DFT results

## π-Mg3FeAl9Si5, crystal structure from r2SCAN
HSE06 hybrid DFT results
Fermi velocity averaged over the Fermi surface: 6.07 ×10⁵ m/s

## BaPtP (space group P2_13), crystal structure from r2SCAN
HSE06 hybrid DFT results
Fermi velocity averaged over the Fermi surface: 3.51 ×10⁵ m/s

## Ba3Ge2N2 (space group P21/m), r2SCAN structure, axes b < a < c
r2SCAN meta-GGA results
remark: without dispersion, so weakly bound layers or chains may lie too far apart
Fermi velocity averaged over the Fermi surface: 4.43 ×10⁵ m/s

## CaIr2B2 (space group Fddd), r2SCAN-optimized geometry with lattice parameters a < b < c
HSE06 hybrid DFT results
Fermi velocity averaged over the Fermi surface: 5.92 ×10⁵ m/s

## LaAuSb (space group P6_3/mmc), crystal structure from r2SCAN
HSE06 hybrid DFT results
remark: without dispersion, so weakly bound layers or chains may lie too far apart; its Fermi surface is small, so slight doping could change this greatly; this method found a gap on its coarse mesh, which may be false
Fermi velocity averaged over the Fermi surface: 5.33 ×10⁵ m/s

## gamma-ZrNiH3, r²SCAN geometry, a < c < b setting
HSE06 hybrid DFT results
Fermi velocity averaged over the Fermi surface: 6.18 ×10⁵ m/s

## hcp thallium metal, crystal structure from r2SCAN
r2SCAN+SOC results
Fermi velocity averaged over the Fermi surface: 12.7 ×10⁵ m/s

## LaZn2 (space group Imma), r²SCAN geometry, a < c < b setting
r2SCAN meta-GGA results
Fermi velocity averaged over the Fermi surface: 3.95 ×10⁵ m/s

## LaPdSb (space group P63/mmc), r2SCAN structure
DFT (PBEsol) results
remark: without dispersion, so weakly bound layers or chains may lie too far apart
Fermi velocity averaged over the Fermi surface: 3.33 ×10⁵ m/s

## SrCu2Si2 (space group I4/mmm), crystal structure from r2SCAN
LAK results
Fermi velocity averaged over the Fermi surface: 8.55 ×10⁵ m/s

## LuPb3 (space group Pm-3m), crystal structure from r2SCAN
DFT (PBEsol) results
Fermi velocity averaged over the Fermi surface: 9.32 ×10⁵ m/s

## hafnium diarsenide (space group Pnma), geometry optimized at the r²SCAN level, axis convention b < a < c
r2SCAN+SOC results
Fermi velocity averaged over the Fermi surface: 4.70 ×10⁵ m/s

## AlB2-type BaGa2, crystal structure from r2SCAN
DFT (PBEsol) results
Fermi velocity averaged over the Fermi surface: 4.19 ×10⁵ m/s

## PtBi2 (space group Pbca), r2SCAN structure, axes a < b < c
r2SCAN meta-GGA results
remark: without dispersion, so weakly bound layers or chains may lie too far apart
Fermi velocity averaged over the Fermi surface: 5.45 ×10⁵ m/s

## trigonal barium silicide, crystal structure from r2SCAN
DFT (PBEsol) results
Fermi velocity averaged over the Fermi surface: 6.77 ×10⁵ m/s

## LuCd3 (space group Cmcm), r2SCAN structure, axes c < a < b
r2SCAN+SOC results
Fermi velocity averaged over the Fermi surface: 8.05 ×10⁵ m/s

## CaNi2Si (space group P6_3/mmc), crystal structure from r2SCAN
DFT (PBEsol) results
Fermi velocity averaged over the Fermi surface: 6.10 ×10⁵ m/s

## β-lithium aluminide, crystal structure from r2SCAN
HSE06 hybrid DFT results
Fermi velocity averaged over the Fermi surface: 5.54 ×10⁵ m/s

## LuHCl (space group R-3m), crystal structure from r2SCAN
LAK results
remark: without dispersion, so weakly bound layers or chains may lie too far apart
Fermi velocity averaged over the Fermi surface: 4.02 ×10⁵ m/s

## Nb7P4 (space group C2/m), r2SCAN structure, axes b < c < a
LAK results
Fermi velocity averaged over the Fermi surface: 3.16 ×10⁵ m/s

## Ta3Al2C (space group P4_132), crystal structure from r2SCAN
LAK results
Fermi velocity averaged over the Fermi surface: 3.45 ×10⁵ m/s

## YRhIn (space group P-62m), crystal structure from r2SCAN
r2SCAN+SOC results
Fermi velocity averaged over the Fermi surface: 4.14 ×10⁵ m/s

## nickel diarsenide (space group Pbca), r2SCAN-optimized geometry with lattice parameters a < b < c
LAK results
Fermi velocity averaged over the Fermi surface: 3.85 ×10⁵ m/s

## Ta3S2 (space group Aem2), r²SCAN meta-GGA geometry, axes labelled b, a, c from longest to shortest
LAK results
remark: its Fermi surface is small, so slight doping could change this greatly
Fermi velocity averaged over the Fermi surface: 1.87 ×10⁵ m/s